Computed values

optB88-vdW//rev-vdW-DF2 gives the reaction of gaseous Ni(CH₂CHCH₂)₂ with 4 SiH₄(g) to give solid NiSi₂, 2 SiH₃CH₂CHCH₂(g) and 5 H₂(g) (remark: this method missed its lab check, putting depositions too far uphill) a reaction energy from total electronic energies of -2.37 eV, a ΔrG at 200 °C, pi = 1 bar for every gas of -3.54 eV, a ΔrG at 300 °C, pi = 1 bar for every gas of -3.77 eV and a ΔrG at 400 °C, pi = 1 bar for every gas of -4.01 eV.

r²SCAN molecular dynamics predicts that the recoil ejection of Hf from the surface of reconstructed, initially unterminated m-HfO₂(001) with 2 Cl substituting for each O (2.8 per nm²) (Hf kicked along the outward surface normal, bonded by 4 Hf-O and 2 Hf-Cl bonds, 3.39 Å beneath the topmost atom, 1.06 nm² supercell, T = 0 K) (remark: not checked against measurements; may be off, as the trajectory didn't conserve energy well; it passes close to another atom; from the kinematics of one elastic head-on hit from behind, so not a sputtering threshold) has a lowest helium-ion bombardment energy capable of producing the threshold recoil of 173 eV, a lowest neon-ion bombardment energy capable of producing the threshold recoil of 40.7 eV, a lowest argon-ion bombardment energy capable of producing the threshold recoil of 24.8 eV, a lowest krypton-ion bombardment energy capable of producing the threshold recoil of 17.1 eV, a lowest xenon-ion bombardment energy capable of producing the threshold recoil of 15.2 eV and an incident e⁻ energy at the onset of ejection by direct momentum transfer of 712 keV.

r²SCAN+rVV10 gives Si(111), with one OH on each top Si atom, after replacing 2.6 OH per nm² by F (1.15 nm² cell) a number of broken back bonds per cell of 0.

HSE06 ΔSCF gives an O atom (bonded to 1 H at 1.04 Å and 2 Ga at 1.84 to 1.98 Å; bonded to the added H; 4.6 Å into the amorphous InGaZnO4 from the interface) at a Ga vacancy with added 3 H (charge 0; 3.0 Å into the amorphous InGaZnO4 from the interface) in a stack of amorphous SiO2 on amorphous InGaZnO4 (remark: atoms' shifts narrowly missed their lab check; one small model of the interface; includes a wider rearrangement of the stack; an unsure alignment; atoms move off their sites) an O 1s BE shift (reference: mean peak position inside the amorphous InGaZnO₄, defect absent) of 0.94 eV.

r2SCAN meta-GGA gives Ge on Si's site next to P on Si's site in β-Si3N4 (P63/m) (net spin 1 μB at charge 0 and 0 μB at charge -1, in a metastable form at charge 0) (remark: one charge is never the lowest (negative U); it has rearranged away from the named sites; one vibration describes it poorly; such barriers missed their lab check, and real ones can be far lower) a classical electron capture barrier at charge 0 from the configuration coordinate diagram of 0.08 eV and a Marcus activation energy for electron capture by the defect in charge state 0 of 0.02 eV.

r²SCAN + Kubo-Greenwood on PBEsol geometries gives chemical (antisite) disorder in RuAl (Pm-3m) (chemical long-range order 0.00 (1 ordered, 0 random), started with aligned moments, static atoms, averaged over all directions) (remark: not checked against measurements; a cell changed shape, which a film might not allow; it may no longer have this structure; this functional tends to overestimate metals' moments; relaxed without spin) a single-spin-channel residual resistivity ρ0 (spin parallel to the initial magnetisation) of 380 μΩ·cm and a spin-down residual resistivity (spin antiparallel to the initial moments) of 390 μΩ·cm.

r2SCAN meta-GGA predicts that an H atom (neighbours Ga at 1.57 Å (which has 3 O), Zn at 1.88 Å (4 O); nearest O at 2.42 and 2.62 Å) at an O vacancy with one H 3.5 Å away (charge -1; as H on metal; the missing O was bonded to 1 Ga and 3 Zn; the metals nearest to the vacant site are Zn at 1.5 Å, Ga at 1.7 Å, Zn at 2.0 Å, In at 3.3 Å and Ga at 3.5 Å) in amorphous InGaZnO_x (In/Ga/Zn molar ratio 3/2/1) (remark: such values missed their lab check, which had only other elements; a learned potential made the glass; metals trap two of the electrons, and in HSE06 such forms are almost never as stable as charge +1) has a C_Q(²H) of 0.085 MHz and a quadrupolar asymmetry of 0.15.

HSE06 ΔSCF on r²SCAN+rVV10 geometries gives a Si atom (in SiH3; bonded to 3 H, and to C of the surface) of reacted SiH4 (split into SiH3 (on C) and H (on Si)) on bare 4H-SiC(11-20) (coverage 0.93 per nm²) (remark: its lab check passed, but had no case like this; other products may be lower) a Si 2p3/2 binding energy (referenced to the vacuum level of the adsorbate-free surface, calibrated to one measured line) of 106.59 eV and a binding energy offset of the silicon 2p3/2 photoemission peak from the substrate's own peak of 1.03 eV.

rev-vdW-DF2 predicts that the band of the rock of CH2 bonded to C and N (mixed with the rock of CH3 bonded to C; the higher in wavenumber of 2 such; one mode per cell) at the reacting site before the step O-SiH2(NEt2)* + H2O → O-SiH2(OH)* + HNEt2 (earlier: SiH2(NEt2)2 binds at O-H and loses NEt2 as HNEt2) on a-InGaZnO₄ terminated by OH at an areal density of 6.9 nm⁻² (simulation cell of 1.2 nm²) (remark: such values missed their lab check in r2SCAN+rVV10; one small patch, and a learned potential made the glass) has a harm. freq. of 1187 cm⁻¹.

LAK on r²SCAN geometries gives an O atom (bonded to 3 In and 1 Ga; 3.28 Å from the defect) at interstitial H (charge -1; as a hydroxyl; nearest metals Ga at 2.5 Å, In at 2.7 Å, Ga at 2.7 Å, In at 2.9 Å and Ga at 3.1 Å) in amorphous InGaZnO_x (In/Ga/Zn molar ratio 3/1/1) (remark: such values missed their lab check; a learned potential made the glass; it may ionize in a larger cell; metals trap two of the electrons, and in HSE06 such forms are almost never as stable as charge +1; includes a lasting rearrangement of the glass) a nuclear quadrupole coupling constant C_Q of ¹⁷O of 1.48 MHz.

HSE06 hybrid DFT gives Al on Y's site in cubic Y2O3 (Ia-3) (charge -1, spin 1/2, on the Y site with 6 O at a mean 2.28 Å, about C1 symmetry, nucleus: Y with 6 O at 2.22 to 2.47 Å, 3.77 Å from the atom with the most spin) (remark: hardly checked against measurements for such a metal; the orbital term is left out, and may be large; the isotropic part lacks core polarization) a ⁸⁹Y hyperfine A-tensor eigenvalue of smallest magnitude of -44.0 MHz, an intermediate-magnitude principal value of the ⁸⁹Y hyperfine tensor of -45.7 MHz and a largest-magnitude principal component of A(⁸⁹Y) of -57.7 MHz.

PBE0-D3(BJ)//ωB97X-D3(BJ) gives the gas-phase dissociative electron attachment e⁻ + As(NEt2)2(OH) → As(NEt2)2⁻ + OH (remark: not checked against measurements) a thermodynamic threshold energy at 0 K of 2.69 eV.